First-principles data

When LaMnCuSi2 in I-4m2, tetragonal is calculated with r2SCAN meta-GGA, the ε_2 at 0.5 eV excluding the intraband (Drude) term is 12, the ε_2 at 0.75 eV excluding the intraband (Drude) term is 19, the ε_2 at 1 eV excluding the intraband (Drude) term is 19, the ε_2 at 1.25 eV excluding the intraband (Drude) term is 20, the ε_2 at 1.5 eV excluding the intraband (Drude) term is 20 and the ε_2 at 2 eV excluding the intraband (Drude) term is 20.

When W3Ir5 in Cmmm is calculated with r2SCAN meta-GGA, the ε_2 at 3 eV excluding the intraband (Drude) term is 28 and the ε_2 at 5 eV excluding the intraband (Drude) term is 15.

When SrAlBi in Pnma, orthorhombic is calculated with r2SCAN+rVV10, the ε_2 at 3 eV excluding the intraband (Drude) term is 14 and the ε_2 at 5 eV excluding the intraband (Drude) term is 6.0.

When Zr6MoIr5 in Cmmm is calculated with r2SCAN meta-GGA, the ε_2 at 0.5 eV excluding the intraband (Drude) term is 65, the ε_2 at 0.75 eV excluding the intraband (Drude) term is 41, the ε_2 at 1 eV excluding the intraband (Drude) term is 30, the ε_2 at 1.25 eV excluding the intraband (Drude) term is 24, the ε_2 at 1.5 eV excluding the intraband (Drude) term is 23 and the ε_2 at 2 eV excluding the intraband (Drude) term is 22.

We ran r2SCAN meta-GGA on TaNiIr in C2/m, monoclinic and found that its ε_2 at 3 eV excluding the intraband (Drude) term is 23 and its ε_2 at 5 eV excluding the intraband (Drude) term is 14.

When Ca2Sc2Sb2P in I4/mmm, tetragonal is calculated with r2SCAN+rVV10, the ε_2 at 3 eV excluding the intraband (Drude) term is 13 and the ε_2 at 5 eV excluding the intraband (Drude) term is 7.5.

We ran r2SCAN meta-GGA on Pd6Cu5P in Immm, orthorhombic and found that its ε_2 at 3 eV excluding the intraband (Drude) term is 10 and its ε_2 at 5 eV excluding the intraband (Drude) term is 5.6.

When Mg4Ni5Sn6 in R3m, rhombohedral is calculated with r2SCAN meta-GGA, the ε_2 at 0.5 eV excluding the intraband (Drude) term is 66, the ε_2 at 0.75 eV excluding the intraband (Drude) term is 23, the ε_2 at 1 eV excluding the intraband (Drude) term is 12, the ε_2 at 1.25 eV excluding the intraband (Drude) term is 7.6, the ε_2 at 1.5 eV excluding the intraband (Drude) term is 7.9 and the ε_2 at 2 eV excluding the intraband (Drude) term is 13.

When SrZn2Sn2 in P4/nmm, tetragonal is calculated with r2SCAN meta-GGA, the ε_2 at 3 eV excluding the intraband (Drude) term is 21 and the ε_2 at 5 eV excluding the intraband (Drude) term is 4.7.

When BaMoFeP2 in I-4m2, tetragonal is calculated with r2SCAN meta-GGA, the ε_2 at 3 eV excluding the intraband (Drude) term is 9.9 and the ε_2 at 5 eV excluding the intraband (Drude) term is 8.0.

We ran r2SCAN meta-GGA on Mg4RhCu in P4/mmm, tetragonal and found that its ε_2 at 0.5 eV excluding the intraband (Drude) term is 25, its ε_2 at 0.75 eV excluding the intraband (Drude) term is 28, its ε_2 at 1 eV excluding the intraband (Drude) term is 27, its ε_2 at 1.25 eV excluding the intraband (Drude) term is 28, its ε_2 at 1.5 eV excluding the intraband (Drude) term is 25 and its ε_2 at 2 eV excluding the intraband (Drude) term is 16.

We ran r2SCAN meta-GGA on Ba3In2Si3 in Cmcm and found that its ε_2 at 0.5 eV excluding the intraband (Drude) term is 17, its ε_2 at 0.75 eV excluding the intraband (Drude) term is 12, its ε_2 at 1 eV excluding the intraband (Drude) term is 14, its ε_2 at 1.25 eV excluding the intraband (Drude) term is 14, its ε_2 at 1.5 eV excluding the intraband (Drude) term is 14 and its ε_2 at 2 eV excluding the intraband (Drude) term is 20.